Crystal & System & Functional & Remark & Result \\
\hline
amorphous In-Ga mixed oxide with a molar In-to-Ga ratio of 2:1 & In atom (neighbours O at 2.02, 2.03, 2.10 and 2.10 Å; nearest metal Ga at 3.14 Å; 2.27 Å from the defect) at an O vacancy (charge +2; the missing O was bonded to 3 In and 1 Ga; nearest metals In at 2.3 Å, Ga at 2.4 Å, In at 2.5 Å, In at 3.2 Å and Ga at 3.5 Å) & r²SCAN ΔSCF & not checked against measurements; a learned potential made the glass; without the cell's charged background, about 0.2 eV higher per unit of positive charge & In 3d binding energy relative to the average for indium in the defect-free film 0.68 eV \\
amorphous In-Ga mixed oxide with a molar In-to-Ga ratio of 3:1 & In atom (with a share of the trapped electrons; neighbours O at 2.11, 2.15, 2.15 and 2.21 Å; nearest metal In at 2.86 Å; 3.98 Å from the defect) at interstitial H (charge -1; as a hydroxyl; nearest metals In at 2.5 Å, In at 2.6 Å, In at 2.8 Å, In at 3.0 Å and In at 3.3 Å) & r²SCAN ΔSCF & not checked against measurements; a learned potential made the glass; it may ionize in a larger cell; metals trap two of the electrons, and in HSE06 such forms are almost never as stable as charge +1; without the cell's charged background, about 0.2 eV higher per unit of positive charge & In 3d binding energy relative to the average for indium in the defect-free film -0.24 eV \\
amorphous In-Ga-Zn oxide (In:Ga:Zn = 1:4:1) & In atom (neighbours O at 2.04, 2.15, 2.17, 2.19, 2.22 and 2.35 Å; nearest metal Ga at 2.99 Å), defect-free, quenched sample 6 & LAK ΔSCF on r²SCAN geometries & not checked against measurements; a learned potential made the glass & In 3d binding energy relative to the average for indium in the defect-free film -0.34 eV \\
amorphous oxide with a metal composition of In:Ga:Zn = 2:1:3 & metal with a share of the trapped electrons at an O vacancy holding one H (charge -1; with two electrons trapped on metals) & HSE06 ΔSCF on r²SCAN geometries & not checked against measurements; a learned potential made the glass; without the cell's charged background, about 0.2 eV higher per unit of positive charge; most sites may ionize in a larger cell; some sites aren't minima in HSE06; some sites include a lasting rearrangement of the glass; most sites are probably less stable than at charge +1 & average In 3d chemical shift at 27 indium sites from the mean indium binding energy in the defect-free film -0.46 eV; ΔE$_{B}$(In 3d) relative to the In average in the defect-free film (minimum of 27 In sites) -1.33 eV; ΔBE(In 3d) relative to the In mean in the defect-free film (max of 27 In sites) 0.09 eV; average In 3d binding energy shift of the 4 In atoms coordinated by 3 O, with respect to the In average in the defect-free film -0.38 eV; average In 3d binding energy shift of the 16 In atoms coordinated by 4 O, with respect to the In average in the defect-free film -0.45 eV; average In 3d binding energy shift of the 4 In atoms coordinated by 5 O, with respect to the In average in the defect-free film -0.72 eV \\
amorphous oxide with a metal composition of In:Ga:Zn = 3:2:1 & In atom (with a share of the trapped electrons; neighbours O at 2.18, 2.18, 2.18 and 2.31 Å; nearest metal In at 2.84 Å; 3.67 Å from the defect) at an O vacancy holding one H (charge -1; as H on metal; the missing O was bonded to 1 In, 1 Ga and 1 Zn; nearest metals Zn at 1.9 Å, Ga at 1.9 Å, In at 2.2 Å, Ga at 3.2 Å and In at 3.7 Å) & r²SCAN ΔSCF & not checked against measurements; a learned potential made the glass; metals trap two of the electrons, and in HSE06 such forms are almost never as stable as charge +1; without the cell's charged background, about 0.2 eV higher per unit of positive charge & In 3d binding energy relative to the average for indium in the defect-free film -0.04 eV \\
amorphous In-Ga-Zn oxide (In:Ga:Zn = 3:1:1) & In atom (neighbours O at 2.05, 2.07, 2.08, 2.13 and 2.24 Å; nearest metal Ga at 3.09 Å), defect-free, quenched sample 8 & HSE06 ΔSCF on r²SCAN geometries & not checked against measurements; a learned potential made the glass & In 3d binding energy relative to the average for indium in the defect-free film -0.05 eV \\
amorphous oxide with a metal composition of In:Ga:Zn = 5:1:3 & In atom (with a share of the trapped electrons; neighbours O at 2.09, 2.17, 2.28 and 2.35 Å; nearest metal In at 2.76 Å; 1.84 Å from the defect) at an O vacancy with one H 2.4 Å away (charge -1; as H on metal; the missing O was bonded to 2 In, 1 Ga and 1 Zn; the metals nearest to the vacant site are In at 1.5 Å, In at 1.8 Å, Zn at 2.6 Å, Ga at 2.9 Å and Zn at 3.7 Å) & HSE06 ΔSCF on r²SCAN geometries & not checked against measurements; a learned potential made the glass; it may ionize in a larger cell; metals trap two of the electrons, and in HSE06 such forms are almost never as stable as charge +1; without the cell's charged background, about 0.2 eV higher per unit of positive charge & In 3d binding energy relative to the average for indium in the defect-free film -0.52 eV \\
amorphous oxide with a metal composition of In:Ga:Zn = 10:1:1 & In atom (with a share of the trapped electrons; neighbours O at 2.08, 2.15, 2.16 and 2.20 Å; nearest metal In at 2.96 Å; 2.75 Å from the defect) at an O vacancy (charge 0; the missing O was bonded to 3 In; nearest metals In at 2.1 Å, In at 2.2 Å, In at 2.8 Å, In at 3.6 Å and In at 3.6 Å) & HSE06 ΔSCF on r²SCAN geometries & not checked against measurements; a learned potential made the glass; it may ionize in a larger cell; includes a lasting rearrangement of the glass & In 3d binding energy relative to the average for indium in the defect-free film -0.43 eV \\
amorphous In-Zn oxide (In:Zn = 1:3) & metal atom (of those within 4 Å) whose 1s level changes most at interstitial H (charge +1) & LAK ΔSCF on r²SCAN geometries & not checked against measurements; a learned potential made the glass; without the cell's charged background, about 0.2 eV higher per unit of positive charge; some sites include a lasting rearrangement of the glass & average In 3d chemical shift at 6 indium sites from the mean indium binding energy in the defect-free film 0.19 eV; ΔE$_{B}$(In 3d) relative to the In average in the defect-free film (minimum of 6 In sites) -0.23 eV; ΔBE(In 3d) relative to the In mean in the defect-free film (max of 6 In sites) 0.43 eV; average In 3d binding energy shift of the 3 In atoms coordinated by 5 O, with respect to the In average in the defect-free film 0.19 eV; average In 3d binding energy shift of the 3 In atoms coordinated by 6 O, with respect to the In average in the defect-free film 0.20 eV; average Zn 2p chemical shift at 25 zinc sites from the mean zinc binding energy in the defect-free film 0.24 eV \\
non-crystalline Al$_{2}$O$_{3}$ layer over a non-crystalline In$_{3}$GaZn$_{2}$O$_{8}$ underlayer & In atom (bonded to 5 O at 2.08 to 2.24 Å; 2.5 Å from the defect's centre; 7.0 Å into the amorphous In3GaZn2O8 from the other interface) at an O vacancy with added 2 H (charge +4; 6.8 Å into the amorphous In3GaZn2O8 from the interface) in a stack & PBEsol ΔSCF on HSE06 geometries & atoms' shifts narrowly missed their lab check; one small model of the interface; includes a wider rearrangement of the stack; an unsure alignment; the passivant doesn't stay bonded at the defect; the defect has rebonded away from its first site & In 3d core-level shift relative to the same atom in the defect-free structure 1.16 eV; In 3d binding-energy shift excluding final-state screening, vs. the same atom with no defect 1.19 eV; final-state contribution to the In 3d core-level shift relative to the same atom without the defect -0.03 eV \\
amorphous In-Zn mixed oxide with a molar In-to-Zn ratio of 2:1 & In atom (with a share of the trapped electrons; neighbours O at 2.11, 2.13 and 2.25 Å; nearest metal In at 2.80 Å; 1.73 Å from the defect) at an O vacancy (charge 0; the missing O was bonded to 3 In; nearest metals In at 1.7 Å, In at 2.3 Å, In at 2.5 Å, In at 3.0 Å and In at 3.2 Å) & LAK ΔSCF on r²SCAN geometries & not checked against measurements; a learned potential made the glass; the structure isn't a minimum in HSE06 & In 3d binding energy relative to the average for indium in the defect-free film -0.02 eV \\
amorphous oxide with a metal composition of In:Ga:Zn = 5:1:6 & In atom (neighbours O at 2.11, 2.16, 2.17 and 2.21 Å; H at 1.77 Å; nearest metal Zn at 2.98 Å; 1.77 Å from the defect) at an O vacancy holding two H (charge 0; as two H on metals; the missing O was bonded to 1 In and 2 Zn; nearest metals Zn at 1.9 Å, In at 2.1 Å, Zn at 2.1 Å, Zn at 2.8 Å and Zn at 3.0 Å) & LAK ΔSCF on r²SCAN geometries & not checked against measurements; a learned potential made the glass; includes a lasting rearrangement of the glass & In 3d binding energy relative to the average for indium in the defect-free film -0.04 eV \\